Calculated properties

With HSE06 (relaxed in HSE06), we obtain for the O-site N dopant in a-InGaZnO₄ (3 K/ps quench) (Fermi level at the CB minimum, reservoirs ½N₂ and ½O₂) (remark: a learned potential made the glass; not checked against measurements, and a related check on crystals missed) a site-to-site variation (standard deviation) of ΔH_f for the defect with charge +1 of 0.37 eV, a site-to-site variation (standard deviation) of ΔH_f for the defect with charge 0 of 0.20 eV and a site-to-site variation (standard deviation) of ΔH_f for the defect with charge -1 of 0.28 eV.

Calculations on O-vacancy defect in a-In-Ga-Zn-O of metal composition In:Ga:Zn = 2:1:2 (atomic) (E_F − E_CBM = 0, Δμ = 0 with respect to ½O₂) with HISS (remark: a learned potential made the glass; not checked against measurements; some of its traps are shallow in r2SCAN, and may ionise in a larger cell) yield a site-to-site variation (standard deviation) of ΔH_f for the defect with charge 0 of 0.41 eV.

With DD-PBE0, we obtain for interstitial F in amorphous In-Ga-Zn oxide (In:Ga:Zn = 1:4:1) (Fermi level at the conduction band minimum, against ½F2) (remark: a learned potential made the glass; not checked against measurements) a site-to-site variation (standard deviation) of ΔH_f for the defect with charge -1 of 0.33 eV.

Calculations on O-site N in amorphous Ga-Zn mixed oxide ([Ga]:[Zn] = 1:5) (Fermi level at the CB minimum, reservoirs ½N₂ and ½O₂) with DD-PBE0 (remark: a learned potential made the glass; not checked against measurements, and a related check on crystals missed; a single hole may be bound too weakly) yield a site-to-site variation (standard deviation) of ΔH_f for the defect with charge 0 of 0.18 eV.